HSE06 run on β-Si3N4 (P63/m), Mn on Si's site, charge 0, spin 3/2, about Cs symmetry, nucleus: N with 2 Si at 1.75 Å and 1 Mn at 1.80 Å, 1.8 Å from the atom with the most spin finished: isotropic ¹⁴N hyperfine coupling a = -6.00 MHz, axial ¹⁴N hyperfine coupling b (A∥ = a + 2b) = -1.10 MHz, quadrupole coupling eQVzz/h of ¹⁴N = -1.77 MHz, field-gradient asymmetry η = 0.54, net spin on the atom (in its Voronoi cell) = -0.028 electrons, net s spin on the atom (in its PAW sphere) = -0.007 electrons